DFT results

HSE06 on r²SCAN geometries run on a-GaZnO (Ga:Zn = 2:1), Ga atom (bonded to 5 O; to 4 O without the defect; 2.85 Å from the defect) at interstitial H (charge -1; as H on metal; nearest metals Zn at 1.7 Å, Ga at 1.7 Å, Ga at 2.8 Å, Ga at 3.0 Å and Ga at 3.4 Å) (remark: such values missed their lab check; a learned potential made the glass; usually not the lowest form at this charge) finished: nuclear quadrupole coupling constant C_Q of ⁷¹Ga = 25.1 MHz
HSE06 on r²SCAN geometries run on a-GaZnO (Ga:Zn = 1:1), Ga atom (bonded to 5 O at 1.88 to 2.18 Å), defect-free, quenched sample 6 (remark: such values missed their lab check; a learned potential made the glass) finished: nuclear quadrupole coupling constant C_Q of ⁷¹Ga = -17.4 MHz
HSE06 on r²SCAN geometries run on a-GaZnO (Ga:Zn = 5:1), Ga atom (bonded to 4 O; 3.89 Å from the defect) at an O vacancy (charge +2; the missing O was bonded to 2 Ga and 2 Zn; nearest metals Ga at 2.2 Å, Ga at 2.4 Å, Zn at 2.5 Å, Zn at 2.8 Å and Ga at 3.4 Å) (remark: such values missed their lab check; a learned potential made the glass) finished: nuclear quadrupole coupling constant C_Q of ⁷¹Ga = 24.0 MHz
r2SCAN run on amorphous indium gallium zinc oxide with an atomic ratio of In:Ga:Zn = 1:4:1, Ga atom (bonded to 4 O at 1.80 to 1.90 Å) (the higher in coupling of 2 such), defect-free, quenched sample 8 (remark: such values missed their lab check; a learned potential made the glass) finished: nuclear quadrupole coupling constant C_Q of ⁷¹Ga = 25.4 MHz, EFG asymmetry parameter η = 0.23
LAK on r²SCAN geometries run on a-InGaO (In:Ga = 1:5), Ga atom (bonded to 4 O; 3.91 Å from the defect) at an O vacancy (charge +2; the missing O was bonded to 1 In and 2 Ga; nearest metals Ga at 2.5 Å, In at 2.7 Å, In at 3.4 Å, Ga at 3.6 Å and Ga at 3.7 Å) (remark: such values missed their lab check; a learned potential made the glass; includes a lasting rearrangement of the glass) finished: nuclear quadrupole coupling constant C_Q of ⁷¹Ga = 22.4 MHz
LAK on r²SCAN geometries run on amorphous Ga2O3 (a-Ga2O3), Ga atom (bonded to 5 O; to 4 O without the defect; 3.81 Å from the defect) at an O vacancy holding two H (charge 0; as two H on metals; the missing O was bonded to 3 Ga; nearest metals Ga at 1.7 Å, Ga at 2.1 Å, Ga at 2.9 Å, Ga at 3.2 Å and Ga at 3.5 Å) (remark: such values missed their lab check; a learned potential made the glass) finished: nuclear quadrupole coupling constant C_Q of ⁷¹Ga = -26.7 MHz
LAK on r²SCAN geometries run on amorphous indium gallium zinc oxide with an atomic ratio of In:Ga:Zn = 3:2:1, Ga atom (neighbours O at 1.81, 1.85, 1.98 and 2.30 Å; H at 1.66 Å; nearest metal In at 3.26 Å; 1.66 Å from the defect) at an O vacancy holding one H (charge -1; as H on metal; the missing O was bonded to 2 In, 1 Ga and 1 Zn; nearest metals Zn at 1.8 Å, Ga at 2.0 Å, In at 2.2 Å, In at 2.6 Å and In at 3.3 Å) (remark: such values missed their lab check; a learned potential made the glass; it may ionize in a larger cell; metals trap two of the electrons, and in HSE06 such forms are almost never as stable as charge +1; includes a lasting rearrangement of the glass) finished: nuclear quadrupole coupling constant C_Q of ⁷¹Ga = -21.3 MHz, EFG asymmetry parameter η = 0.82
HSE06 on r²SCAN geometries run on amorphous In-Ga-Zn oxide (In:Ga:Zn = 2:3:1), Ga atom (bonded to 4 O at 1.81 to 1.89 Å) (the highest in coupling of 3 such), defect-free, quenched sample 4 (remark: such values missed their lab check; a learned potential made the glass) finished: nuclear quadrupole coupling constant C_Q of ⁷¹Ga = -13.7 MHz
HSE06 on r²SCAN geometries run on amorphous In-Ga oxide (In:Ga = 1:2), Ga atom (bonded to 5 O at 1.91 to 2.03 Å), defect-free, quenched sample 3 (remark: such values missed their lab check; a learned potential made the glass) finished: nuclear quadrupole coupling constant C_Q of ⁷¹Ga = 16.0 MHz
HSE06 on r²SCAN geometries run on amorphous In-Ga-Zn oxide (In:Ga:Zn = 1:2:1), Ga atom (bonded to 4 O; 1.93 Å from the defect) at an O vacancy (charge +2; the missing O was bonded to 1 In, 1 Ga and 1 Zn; nearest metals Ga at 1.9 Å, Zn at 2.1 Å, In at 3.0 Å, In at 3.1 Å and In at 3.4 Å) (remark: such values missed their lab check; a learned potential made the glass; the structure isn't a minimum in HSE06; includes a lasting rearrangement of the glass) finished: nuclear quadrupole coupling constant C_Q of ⁷¹Ga = -19.9 MHz
r2SCAN run on a-InGaO (In:Ga = 2:1), Ga atom (bonded to 4 O; 3.90 Å from the defect) at interstitial H (charge -1; as a hydroxyl; nearest metals Ga at 2.4 Å, In at 2.6 Å, Ga at 2.8 Å, In at 3.0 Å and In at 3.1 Å) (remark: such values missed their lab check; a learned potential made the glass; metals trap two of the electrons, and in HSE06 such forms are almost never as stable as charge +1) finished: nuclear quadrupole coupling constant C_Q of ⁷¹Ga = -14.9 MHz, EFG asymmetry parameter η = 0.43
LAK on r²SCAN geometries run on amorphous InGaZnO4 with a low mass density of 5.53 g cm⁻³, Ga atom (bonded to 4 O; 3.14 Å from the defect) at an O vacancy with one H 2.2 Å away (charge -1; as H on metal; the missing O was bonded to 2 In and 1 Ga; the metals nearest to the vacant site are In at 1.4 Å, In at 1.9 Å, Ga at 2.9 Å, Zn at 3.0 Å and Ga at 3.1 Å) (remark: such values missed their lab check; a learned potential made the glass; it may ionize in a larger cell; metals trap two of the electrons, and in HSE06 such forms are almost never as stable as charge +1) finished: nuclear quadrupole coupling constant C_Q of ⁷¹Ga = -19.0 MHz